[DFT-PBEsol] Al [Fm-3m, no. 225], random substitution of aluminum by titanium, 2.9 for every 100 atomic sites of the perfect crystal: typical d_NN(Ti–Ti) = 4.43 Å, typical distance d(Ti–Al) to the closest Al atom = 2.78 Å, typical d_NN(Al–Al) = 2.81 Å
[DD-r2SCAN] beta-Si3N4, P_Si-O_i complex, N↑ − N↓ equivalent to 1 μB at q = 0 and 0 μB at q = -1 (remark: it has rearranged away from the named sites): mass-weighted structural difference ΔQ = (Σ m_i ΔR_i²)^½ between charge states 0 and -1 = 1.10 amu^½ Å, largest atom displacement on changing charge state, 0/-1 = 0.12 Å
[RPBE on r2SCAN geometries] ZrSi2 [Cmcm, no. 63], Be_Zr defect, element-rich limits at μ_i = μ_i(pure element) or where a vacancy formation energy reaches zero, other compounds neglected (remark: not checked against measurements): heat of solution of bulk beryllium at the Zr-rich limit = 3.80 eV, heat of solution of bulk beryllium at the Si-rich limit = 2.14 eV
[PBEsol ΔSCF on r2SCAN geometries] TiN(111)/orthorhombic Hf0.5Zr0.5O2/TiN(111) stack, added O atom (bonded to 4 Ti at 1.90 to 2.01 Å; 2.6 Å into the electrode from the electrode's outer plane that the polarization points towards) at interstitial O (2.6 Å into the electrode from the electrode's outer plane that the polarization points towards) in a stack (remark: atoms' shifts narrowly missed their lab check; one small model of the interface; a lower structure may be missing; the stack's own moments are left out): O 1s CEBE (zero at E_F, scale calibrated to one measured line) = 530.54 eV
[RPBE + harmonic transition-state theory on rescaled r2SCAN geometries and vibrations] WC [P-6m2, no. 187], interstitial F (F_i) diffusion, via kick-out of C by F, along the fastest direction [001], p(F2) = 1 bar, assuming a dilute solution and no compound formation (remark: not checked against measurements; a lower path may have been missed): log10 permeability in atoms/(m·s) at 100 °C = -67.5, log10 permeability in atoms/(m·s) at 400 °C = -29.3, log10 permeability in atoms/(m·s) at 800 °C = -11.5
[transition-state theory on RPBE] isolated Ta adatom on Au(111) under 3% biaxial compressive strain (remark: not checked against measurements; a lower route may have been missed; a lower site may have been missed; the adatom is metastable, as it's lower once it enters or rearranges the surface; functionals disagree on its spin; the prefactor is assumed, and may be tenfold off): per-path rate constant for hopping in the lowest-barrier direction at 25 °C = 2.1 s⁻¹, per-path rate constant for hopping in the lowest-barrier direction at 100 °C = 840 s⁻¹, per-path rate constant for hopping in the lowest-barrier direction at 250 °C = 850000 s⁻¹, per-path rate constant for hopping in the lowest-barrier direction at 400 °C = 4.2e+07 s⁻¹
[rev-vdW-DF2] Al(N(CH3)2) adsorbed on Al/Rh-terminated RhAl(110) precovered with 11.9 Al per nm², in-plane cell area 1.01 nm²: minimum Al(ads)-Al(surf) bond distance = 2.67 Å, nearest-neighbour N_ads–Al_surf distance = 2.07 Å, r(Al–N) within the adsorbate = 2.02 Å, r(C–N) within the adsorbate = 1.48 Å
[r2SCAN+rVV10] polar Pca2_1 Hf0.5Zr0.5O2(001) slab between the (110) faces of two molybdenum electrodes shorted together, 8 cation planes thick, ordered alloy, bcc Mo strained to fit the film, abrupt single-domain model, polarization counted from cubic fluorite, with Ta in place of the metal of the electrode's first plane at its top interface, polarized toward the top interface, planes counted from the interface that the polarization points away from (remark: not checked against measurements): average Bader charge of the cations in cation plane 1 = 2.44 e, average Bader charge of the cations in cation plane 2 = 2.67 e, average Bader charge of the cations in cation plane 3 = 2.67 e, average Bader charge of the cations in cation plane 4 = 2.67 e, average Bader charge of the cations in cation plane 5 = 2.67 e, average Bader charge of the cations in cation plane 6 = 2.67 e
[TASK on r2SCAN geometries] 4H-SiC (P63mc) with S on 1.56% of the C sites (7.6×10²⁰ cm⁻³), periodic array of neutral dopants, site beside 4 Si (hexagonal), at the undoped r2SCAN lattice, site symmetry m, no spin-orbit coupling (remark: not checked against measurements; another form is close in energy, and other methods may prefer it): computed mean energy of the in-gap impurity band above the valence band maximum = 2.24 eV, computed bottom of the impurity band in the band gap, measured from the valence band maximum = 1.93 eV, computed energy above the VBM of the top of the impurity band in the bandgap = 2.37 eV, degree of filling of the impurity band in the forbidden gap = 100 %, S site-projected character of the impurity band (IB) within the bandgap = 2 %, fraction of the in-gap impurity band localized on the nearest neighbors of S = 25 %
[LAK on r2SCAN geometries] non-crystalline In–Ga–Zn oxide with [In]:[Ga]:[Zn] = 1:4:1, O atom (bonded to 3 Ga at 1.83 to 1.97 Å) (the lower in coupling of 2 such), quenched, defect-free, sample ID 7 (remark: such values missed their lab check; a learned potential made the glass): ¹⁷O quadrupolar coupling constant C_Q = 3.61 MHz
[HISS] V_O–F complex near the Ge(001)/GeO2 interface, 0.4 Å from interface 1 on the amorphous GeO2 side (remark: one site in one model; not checked against measurements): energy required to remove the F atom to a free neutral atom at fixed defect charge +1 = 5.12 eV, energy required to remove the F atom to a free neutral atom at fixed defect charge 0 = 4.03 eV, energy required to remove the F atom to a free neutral atom at fixed defect charge -1 = 4.70 eV, BE relative to gas-phase atomic F (E_F − E_V = 0 in Ge, positive = favorable binding) = 4.91 eV, fluorine binding energy referenced to the free atom for a Fermi level in the middle of the germanium band gap (positive when bound) = 4.45 eV, F detachment energy to a free atom (electron chemical potential at the Ge conduction band bottom, positive if bound) = 4.23 eV
[rev-vdW-DF2 on r2SCAN+rVV10 geometries] amorphous Si-O-C network in which 9% of the atoms are C and none are H (model stoichiometry Si42C10O64), reaction Si-C + CH3OH → Si-OCH3 + H-C of one molecule with one Si-C bond, local environment of one typical 1.92 Å bond: 2 O and 2 C around the attacked Si, 4 Si around the leaving C, whose remaining bonds make 100°, 110° and 113° with that bond (remark: the same calculation in r2SCAN+rVV10 missed its lab check on reaction energies; the glass is a bond-switching model): energy of reaction from the separated gas molecule and glass, negative when energetically favored = 1.84 eV